Calculated properties

DFT-LDA predicts that NiAl (space group P4/mmm) (on the lattice of TiAl) (remark: without LO-TO splitting) has a highest optical phonon frequency at Γ of 106 cm⁻¹.

PBE0 predicts that trigonal Al$_2$ScN$_3$ (space group P3m1, no. 156) (uniaxial strain ∥ [0001]: +3%) has a computed lowest direct band-gap energy E$_{dir}$ of 5.047 eV.